Computed values

Within DFT-r2SCAN, nitrogen solute at the Σ3[1-10](112) symmetrical tilt grain boundary in body-centered cubic molybdenum (one segregated atom for every 0.73 nm² of boundary) (remark: this method missed its lab check) is found to have a segregation energy from an interstitial site in bulk Mo (negative if bound) (most stable site) of -1.46 eV. Within DFT-PBEsol, C at the coincidence interface of Mo(110) with N-terminated TiN(111) (one solute atom per 0.98 nm², matched at 14:13 surface cells, rotated by 0.8°, TiN strained by 0.2% and -2.7%) (remark: not checked against measurements; an idealized interface, with no sites tried inside the TiN) is found to have a segregation energy from an interstitial site in bulk Mo (negative if bound) (most stable site) of -1.58 eV.